Computed values

Calculations on Co1 Ni1 Si2 in Pmc21, orthorhombic with DFT (PBEsol) yield a density of states within about 0.2 eV of the Fermi level of 0.337 states/eV per atom.
Calculations on Fe1 Rh1 Ti4 in P4/mmm, tetragonal with r2SCAN meta-GGA yield a density of states within about 0.2 eV of the Fermi level of 0.750 states/eV per atom.
With r2SCAN meta-GGA, we obtain for Ga4 V5 in I4/mmm, tetragonal (+0.75% (001) biaxial strain) a density of states within about 0.2 eV of the Fermi level of 0.482 states/eV per atom, an energy relative to the unstrained cell of 0.899 meV/atom and a mean in-plane stress, positive in tension of 1.314 GPa.
With r2SCAN+rVV10, we obtain for Bi1 Sb3 Ti2 in Fmm2, orthorhombic (+0.5% (001) biaxial strain) a density of states within about 0.2 eV of the Fermi level of 0.308 states/eV per atom.
Calculations on Cu1 Ni1 in Pm-3m, cubic (in the IrCu lattice) with r2SCAN meta-GGA yield a density of states within about 0.2 eV of the Fermi level of 1.137 states/eV per atom, a mean Fermi velocity of 2.985 10⁵ m/s, a spin polarisation near the Fermi level of -65.89 % and a largest spin moment on one atom of 0.536 μB.
With r2SCAN meta-GGA, we obtain for Br4 Cu1 Na2 in Cmmm, orthorhombic a density of states within about 0.2 eV of the Fermi level of 0.194 states/eV per atom, a spin polarisation near the Fermi level of -99.15 % and a largest spin moment on one atom of 0.519 μB.
With DFT (PBEsol), we obtain for Cu3 Ni4 in I4/mmm, tetragonal ((001) biaxial strain, ε∥ = +1.5%, ε⊥ = 0) a density of states within about 0.2 eV of the Fermi level of 1.237 states/eV per atom, a spin polarisation near the Fermi level of -65.72 %, a largest spin moment on one atom of 0.473 μB, an energy relative to the unstrained cell of 6.404 meV/atom and a mean in-plane stress, positive in tension of 6.011 GPa.
With HSE06 hybrid DFT, we obtain for UIr2Ge2 in I4/mmm (+3% biaxial strain in the (001) plane) (remark: not the ground state) a density of states within about 0.2 eV of the Fermi level of 0.378 states/eV per atom, a spin polarisation near the Fermi level of 33.82 %, a largest spin moment on one atom of 2.592 μB, an energy relative to the unstrained cell of -10.94 meV/atom and a mean in-plane stress, positive in tension of 7.050 GPa.
Calculations on Cd1 N1 Pb2 Sb1 in P4/mmm, tetragonal with SCAN yield a density of states within about 0.2 eV of the Fermi level of 0.250 states/eV per atom.
Calculations on Ag1 Ir8 in I4/mmm, tetragonal with AM05 yield a density of states within about 0.2 eV of the Fermi level of 1.155 states/eV per atom.
Calculations on In2 Ti3 Zn1 in P4/mmm, tetragonal with SG4 yield a density of states within about 0.2 eV of the Fermi level of 0.953 states/eV per atom, a shear modulus (Hill average) of 58.50 GPa, a Young's modulus (Hill average) of 149.6 GPa, an elastic constant C11 of 173.8 GPa, an elastic constant C12 of 73.64 GPa and an elastic constant C13 of 91.26 GPa.
With HSE06 hybrid DFT, we obtain for Fe3 Hf4 Rh1 in P4/mmm, tetragonal a density of states within about 0.2 eV of the Fermi level of 0.510 states/eV per atom and a largest spin moment on one atom of 2.681 μB.